## Mg4Ag5Bi (P4/mmm), Sb substituting for Bi, 1 in 4
PBEsol results
remark: doubtful
density of states within about 0.4 eV of the Fermi level: 0.272 states/eV per atom

## SrMg₅Te₂Se₄ (C2, #5)
AM05 results
remark: doubtful: it includes the strain energy of another functional's geometry
energy of formation: -1.16 eV per atom

## SrEuAg₂Cu₂Ge₄ (C222, #21)
rev-vdW-DF2+U results
net moment: 0.70 μB per atom

## MgTaIr2 (P4/mmm), (110) surface, 8.5 Å film
PET-OMAD-S (machine-learned potential) results
surface energy: 2.40 J/m²

## MnCoPtGa(110) (F4̄3m, #216), 8.4 Å film
HSE06 results
density of states within about 0.2 eV of the Fermi level: 0.282 states/eV per atom
spin polarisation near the Fermi level: -9.52 %
largest spin moment on one atom: 4.291 μB

## BaPdN (P4₂/mmc, #131), oxygen incorporated on the nitrogen sublattice (O_N), 1 in 8
r2SCAN results
density of states within about 0.4 eV of the Fermi level: 0.468 states/eV per atom

## Y₂Ni₃Cu (P6₃/mmc, #194)
LDA results
density of states within about 0.4 eV of the Fermi level: 0.608 states/eV per atom

## Fe₄Pt₃Pd₂(001) (C2/m, #12), 15.3 Å film
vdW-DF-C09 results
computed band gap: 0.00 eV